DFT results

Calculations on cubic SRO with SevenNet-l3i5 (machine-learned potential) yield a ΔE relative to Imma of 30.58 meV atom⁻¹. Calculations on ordered W0.5Mo0.5 in #74 (C2/m starting geometry) with revPBE (remark: doubtful: it includes the strain energy of another functional's geometry) yield a ΔE relative to Imma of 0.54 meV atom⁻¹.